Ti at the Σ5 (310)[001] symmetric tilt grain boundary of Al (fcc), boundary loaded with 0.99 solute atoms per nm² by r2SCAN (remark: this method missed its lab check; the solute's site lies off the boundary plane) => minimum segregation energy over all sites, relative to the most stable bulk Al site (negative if bound) 0.02 eV